Simulation summary

The (010) surface of AlCu₅Pt₆ (space group Cmmm) (d_slab = 11.7 Å) was studied in LDA, where its work function equals 5.4 eV.

Within GGA-PBEsol, the (001) surface of AlPd₈ (space group I4/mmm) (d_slab = 5.8 Å) is found to have a work function of 5.1 eV.

The (101̄1) surface of CrV₄ (space group R3̄m) (d_slab = 6.9 Å) was studied in GGA-PBEsol, where its work function equals 3.7 eV.

Sb substituting for Te (next to 1 Ga and 2 In) in a sheet of In2Ga4Te3S3 (11.1% Sb) was studied in r2SCAN+D3(BJ) (remark: doubtful), where its work function equals 5.4 eV.

The (010) surface of Pd₂AsTe (space group P2₁/c) (d_slab = 9.7 Å) was studied in HSE, where its work function equals 5.0 eV.

The (100) surface of MoTa (space group P4/nmm) (d_slab = 6.4 Å) was studied in HSE12s, where its work function equals 3.9 eV.

The (010) surface of Sc3CoAg2 (space group Cmmm) (13.7 Å film) was studied in HSE, where its work function equals 3.3 eV.

The (101) surface of IrO2 (space group P42/mnm) (12.9 Å film) was studied in r²SCAN, where its work function equals 5.3 eV.

The (101̄0) surface of FeTaGe (space group P6̄2m) (d_slab = 21.4 Å) was studied in r²SCAN (remark: doubtful), where its work function equals 4.2 eV.

Within LDA, an ultrathin sheet of W₄NbS₈Se₂ (space group Cm) (number of layers: 2) is found to have a work function of 5.9 eV.

The (100) surface of Pt₇ZrGe₂ (space group I4/mmm) (d_slab = 8.0 Å) was studied in r²SCAN, where its work function equals 4.9 eV.

Within SCAN, the (010) surface of TaLiO₃ (space group Cmcm) (d_slab = 7.5 Å) is found to have a work function of 5.6 eV.

Within r²SCAN, the (110) surface of Mo₂V₉ (space group C2/m) (d_slab = 11.9 Å) is found to have a work function of 4.1 eV.

The (100) surface of PdBaSi₃ (space group I4mm) (d_slab = 6.6 Å) was studied in r2SCAN+SOC, where its work function equals 3.6 eV.

The (112̄0) surface of Al₄RhIr₂Ti (space group R3̄m) (d_slab = 6.4 Å) was studied in GGA-PBEsol (remark: not the ground state), where its work function equals 4.6 eV.

Within optB88-vdW, the (110) surface of PdCrO4 (space group I41md) (8.9 Å film) is found to have a work function of 6.4 eV.